First-principles data

[r2SCAN] BaPtGa₄ (No. 63): spectral width of the hyperbolic regime = 0.00 eV, average imaginary part of the interband relative permittivity (800–2500 nm) = 52
[r2SCAN] Sr₃Mg₂Al₇ (No. 166): spectral width of the hyperbolic regime = 0.00 eV, average imaginary part of the interband relative permittivity (800–2500 nm) = 43
[r2SCAN] VNi6Ge (P4/mmm): spectral width of the hyperbolic regime = 0.00 eV, average imaginary part of the interband relative permittivity (800–2500 nm) = 62
[r2SCAN] CeNi (No. 63): spectral width of the hyperbolic regime = 0.00 eV, average imaginary part of the interband relative permittivity (800–2500 nm) = 35
[r2SCAN] PtAu₂Ga₂Sn₂ (No. 12): spectral width of the hyperbolic regime = 0.00 eV, average imaginary part of the interband relative permittivity (800–2500 nm) = 48
[r2SCAN] Y₄PdSn₈ (No. 25): spectral width of the hyperbolic regime = 0.00 eV, average imaginary part of the interband relative permittivity (800–2500 nm) = 38
[r2SCAN] VNi₆Zn₅ (No. 65): spectral width of the hyperbolic regime = 0.00 eV, average imaginary part of the interband relative permittivity (800–2500 nm) = 39
[r2SCAN] YPdCuGe2 (I-4m2): spectral width of the hyperbolic regime = 0.00 eV, average imaginary part of the interband relative permittivity (800–2500 nm) = 20
[r2SCAN] YCu₂AgP₂ (No. 164): spectral width of the hyperbolic regime = 0.06 eV, average imaginary part of the interband relative permittivity (800–2500 nm) = 10
[r2SCAN] Ca₃Pd (No. 63): spectral width of the hyperbolic regime = 0.00 eV, average imaginary part of the interband relative permittivity (800–2500 nm) = 35
[r2SCAN] Y₂RhZn (No. 38): spectral width of the hyperbolic regime = 0.00 eV, average imaginary part of the interband relative permittivity (800–2500 nm) = 47
[r2SCAN] CaYIr₂Al (No. 44): spectral width of the hyperbolic regime = 0.00 eV, average imaginary part of the interband relative permittivity (800–2500 nm) = 29
[r2SCAN] Mg₇Au₂Sn (No. 139): spectral width of the hyperbolic regime = 0.00 eV, average imaginary part of the interband relative permittivity (800–2500 nm) = 29
[r2SCAN] LaRh₂AsP (No. 129): spectral width of the hyperbolic regime = 0.00 eV, average imaginary part of the interband relative permittivity (800–2500 nm) = 27
[r2SCAN] Ni₉AlSb₂ (No. 123): spectral width of the hyperbolic regime = 0.00 eV, average imaginary part of the interband relative permittivity (800–2500 nm) = 53
[r2SCAN] MoCr₂PtN (No. 123): spectral width of the hyperbolic regime = 0.00 eV, average imaginary part of the interband relative permittivity (800–2500 nm) = 38
[r2SCAN] TbCd₃ (No. 63): spectral width of the hyperbolic regime = 0.00 eV, average imaginary part of the interband relative permittivity (800–2500 nm) = 37
[r2SCAN] Y₃Mg₃PtGa₂ (No. 189): spectral width of the hyperbolic regime = 0.00 eV, average imaginary part of the interband relative permittivity (800–2500 nm) = 30
[r2SCAN] Sr₂Cu₄Zn₅ (No. 12): spectral width of the hyperbolic regime = 0.00 eV, average imaginary part of the interband relative permittivity (800–2500 nm) = 52
[r2SCAN] MgNi2In4 (R-3m): spectral width of the hyperbolic regime = 0.00 eV, average imaginary part of the interband relative permittivity (800–2500 nm) = 37
[r2SCAN] MgNiIn (No. 11): spectral width of the hyperbolic regime = 0.00 eV, average imaginary part of the interband relative permittivity (800–2500 nm) = 28
[r2SCAN] Mg₃In₄ (No. 65): spectral width of the hyperbolic regime = 0.00 eV, average imaginary part of the interband relative permittivity (800–2500 nm) = 51
[r2SCAN] SrScPd₂ (No. 123): spectral width of the hyperbolic regime = 0.00 eV, average imaginary part of the interband relative permittivity (800–2500 nm) = 25
[r2SCAN] CaMgRh (No. 62): spectral width of the hyperbolic regime = 0.00 eV, average imaginary part of the interband relative permittivity (800–2500 nm) = 34
[r2SCAN] Ba4Mg3Al (P4/mmm): spectral width of the hyperbolic regime = 0.00 eV, average imaginary part of the interband relative permittivity (800–2500 nm) = 27
[r2SCAN] Mg₅Au₂Sn₂ (No. 64): spectral width of the hyperbolic regime = 0.00 eV, average imaginary part of the interband relative permittivity (800–2500 nm) = 68
[r2SCAN] Mg₄In₃Sn (No. 51): spectral width of the hyperbolic regime = 0.00 eV, average imaginary part of the interband relative permittivity (800–2500 nm) = 65
[r2SCAN] ScNb2Al (P4/mmm): spectral width of the hyperbolic regime = 0.00 eV, average imaginary part of the interband relative permittivity (800–2500 nm) = 54
[r2SCAN] Mg3Ag3Ga8 (Immm): spectral width of the hyperbolic regime = 0.00 eV, average imaginary part of the interband relative permittivity (800–2500 nm) = 51
[r2SCAN] Sc₃Ag₂Ga (No. 123): spectral width of the hyperbolic regime = 0.00 eV, average imaginary part of the interband relative permittivity (800–2500 nm) = 29
[r2SCAN] Pt₅Zn₄Al (No. 123): spectral width of the hyperbolic regime = 0.00 eV, average imaginary part of the interband relative permittivity (800–2500 nm) = 17
[r2SCAN] SrCu₅Ga₇ (No. 44): spectral width of the hyperbolic regime = 0.00 eV, average imaginary part of the interband relative permittivity (800–2500 nm) = 55